the gas-phase reaction GeCl4(thf) → GeCl4 + THF (thf: tetrahydrofuran) was studied in PBE0-D3(BJ) (remark: a ligand is only loosely held), where its Ge-O bond distance to the departing ligand in the reactant complex equals 3.254 Å, its total Wiberg-Mayer bond order to the dissociating ligand equals 0.00, its sum of Bader atomic charges over the leaving ligand in the reactant equals -0.01 e and its ΔE_elec for dissociation into unrelaxed fragments equals 23 kJ mol⁻¹.